Simulation summary

Calculations on a film of R-3c Ga2O3 (0001) on P312 SrGeTeO6 (0001) with r²SCAN+rVV10 with HSE06 band edges yield a band offset VBM(Ga2O3) − VBM(SrGeTeO6) of -0.0370 eV and a band offset CBM(Ga2O3) − CBM(SrGeTeO6) of -0.649 eV.
Calculations on I4/mmm TiAl3(001) on F-43m GaAs(110) with r²SCAN+rVV10 (remark: this method failed a lab check: work of separation) yield a work of separation of 2.04 J/m².
Calculations on P63/mmc VP (10-10) covered by Fm-3m Al (100) with r²SCAN+rVV10 yield a work of separation of 2.08 J/m², a shortest nearest-neighbour distance across the interface of 2.36 Å and a Φ(Al) − Φ(VP) of -0.606 eV.
Calculations on monoclinic scandium telluride ScTe3 in P21/m, no. 11 with r²SCAN+rVV10 yield a G of 15 GPa and a Young's modulus of 39 GPa.
With r²SCAN+rVV10 with HSE06 band edges, we obtain for Fm-3m ZrN(100) on P-3m1 Nd2O3(0001) (remark: this method failed a lab check: a barrier's change between two metals on one substrate; 4f levels left out) an n-type barrier height of 1.17 eV and a p-type barrier height of 4.10 eV.
Calculations on P-3m1 CaMg2As2(10-11) on P63/mmc Na3P(0001), fit 3 with r²SCAN+rVV10 yield a work of separation of 0.795 J/m², a shortest nearest-neighbour distance across the interface of 2.48 Å and an interface dipole of 1.08 eV.
Calculations on P4/nmm CuMnAs (001) covered by Fm-3m PaN (100) with r²SCAN+rVV10 yield a work of separation of 2.32 J/m², a shortest nearest-neighbour distance across the interface of 2.88 Å and a Φ(PaN) − Φ(CuMnAs) of -1.75 eV.
Calculations on Fm-3m Ar(111) on R-3m KLaS2(0001), fit 2 with r²SCAN+rVV10 with HSE06 band edges yield a band offset VBM(Ar) − VBM(KLaS2) of -7.63 eV and a band offset CBM(Ar) − CBM(KLaS2) of -0.667 eV.
Calculations on GaN with an a-Al0.8Ge0.2O1.6 overlayer with dielectric-dependent PBE0 (remark: a learned potential made the glass) yield a calculated gate dielectric bandgap of 6.80 eV.
With r²SCAN+rVV10 with HSE06 band edges, we obtain for 1L-GaS/1L-WS2 (remark: this method failed a lab check: barrier for holes) a band offset VBM(WS2) − VBM(GaS) of 0.964 eV.
With r²SCAN+rVV10, we obtain for Im-3m Nb(110) on Pnma LaScO3(100) a shortest nearest-neighbour distance across the interface of 2.15 Å and an interface dipole of 2.31 eV.
With r²SCAN+rVV10 with HSE06 band edges, we obtain for a P6222 NbGe2 (0001) contact on R-3m Sr3V2O8 (0001) (remark: this method failed a lab check: a barrier's change between two metals on one substrate) an n-type barrier height of 0.985 eV and a p-type barrier height of 4.25 eV.
Calculations on a film of Cc Cu2SiSe3 (010) on P4/nmm BiOI (001) with r²SCAN+rVV10 with HSE06 band edges yield a band offset VBM(Cu2SiSe3) − VBM(BiOI) of 1.36 eV and a band offset CBM(Cu2SiSe3) − CBM(BiOI) of 0.763 eV.
Calculations on the a-SiO2–AuW interface with r²SCAN with HSE06 band edges (remark: a learned potential made the glass; doubtful) yield a p-type barrier height of 4.89 eV.
With r2SCAN, we obtain for α-Nb2C in Pnma, no. 62 a ρ_calc of 7.78 g/cm³, an E_compound − E_competing phases of -65 meV/atom, an E_coh of 7.40 eV per atom and a total density of states (TDOS) at EF of 0.20 per eV per atom. Measurements on Nb2C (hexagonal, P63/mmc) find a cohesive energy of 8.1 eV per atom (atomization energy from thermochemical data at 298 K). Measurements on Nb2C (β, hexagonal) find a density of 7.85 g/cm³ (X-ray density).
With r²SCAN+rVV10 with HSE06 band edges, we obtain for a P63/mmc Cr2AlC (0001) contact on Cm ScAl3N4 (010) [wurtzite (11-20)] (remark: this method failed a lab check: a barrier's change between two metals on one substrate) an n-type barrier height of 2.63 eV and a p-type barrier height of 2.41 eV.
Calculations on a film of R-3m NaHF2 (01-12) on Fd-3m Si (100), lattice match 2 with r²SCAN+rVV10 with HSE06 band edges yield a band offset VBM(NaHF2) − VBM(Si) of -6.29 eV and a band offset CBM(NaHF2) − CBM(Si) of 2.00 eV.
With r²SCAN+rVV10, we obtain for CdP2 in Pna21 a G of 30 GPa and a Young's modulus of 77 GPa.
Calculations on a film of Pnnm RuAs2 (010) on Fd-3m Si (110), lattice match 3 with r²SCAN+rVV10 with HSE06 band edges yield a band offset VBM(RuAs2) − VBM(Si) of -0.635 eV and a band offset CBM(RuAs2) − CBM(Si) of -0.753 eV.
With r²SCAN+rVV10, we obtain for a W (110) coating on SrO (001) (rock salt structure) an equilibrium interfacial distance d0 of 2.38 Å.
With r²SCAN+rVV10 with HSE06 band edges, we obtain for a film of Fm-3m NaCl (100) on Cmce Ba5Sb4 (100) a band offset VBM(NaCl) − VBM(Ba5Sb4) of -4.51 eV and a band offset CBM(NaCl) − CBM(Ba5Sb4) of 1.46 eV.
Calculations on C2/c MgGeO3(110) on R-3m SnSb2Te4(0001) with r²SCAN+rVV10 with HSE06 band edges yield a band offset VBM(MgGeO3) − VBM(SnSb2Te4) of -3.27 eV and a band offset CBM(MgGeO3) − CBM(SnSb2Te4) of 1.10 eV.
With r2SCAN, we obtain for a film of HfGe2 on InAs (100) an areal energy density of the interface of 0.0592 J/m².
Calculations on P63/mmc GaSe (0001) covered by P4/mmm MnGa (001) with r²SCAN+rVV10 (remark: this method failed a lab check: work of separation) yield a work of separation of 0.753 J/m².
With r²SCAN+rVV10, we obtain for P63mc InN (10-10) covered by I-42m Cu2ZnGeSe4 (001) a work of separation of 1.15 J/m², a shortest nearest-neighbour distance across the interface of 1.89 Å and an interface dipole of 0.0412 eV.
Calculations on a film of R-3m TlErS2 (0001) on P63/mmc MoSe2 (0001) with r²SCAN+rVV10 with HSE06 band edges (remark: 4f levels left out) yield a band offset VBM(TlErS2) − VBM(MoSe2) of 1.23 eV and a band offset CBM(TlErS2) − CBM(MoSe2) of 1.64 eV.
Calculations on Zr4MnCu in P4/mmm with r2SCAN yield a volume per atom of 19.9 Å³ per atom.
Calculations on Cmc21 K2S3 (100) covered by Pm-3m YB6 (110) with r²SCAN+rVV10 yield a shortest nearest-neighbour distance across the interface of 1.96 Å and an interface dipole of -0.324 eV.
Calculations on a Sc (0001) contact to 1L-α-In2Se3 (octahedral In down) with r²SCAN+rVV10 with HSE06 band edges (remark: the sheet didn't stay whole; this method failed a lab check: a barrier's change between two contacts, against spectra) yield an n-type barrier height of -0.00807 eV and a p-type barrier height of 1.55 eV.
Calculations on hexagonal Hf3C2Sb in P63/mmc, no. 194 with r2SCAN yield a G of 91 GPa and a Young's modulus of 233 GPa.
Calculations on 1L-WTeS/1L-ZrS2 with r²SCAN+rVV10 with HSE06 band edges yield a band offset CBM(WTeS) − CBM(ZrS2) of 0.599 eV.
With an optimally tuned hybrid (PBE-based, with a spin-orbit correction), we obtain for MoSi2-type OsAl2 a calculated energy difference ΔEg between the smallest direct and fundamental band gaps using the optimally tuned (OT) hybrid of 0.95 eV.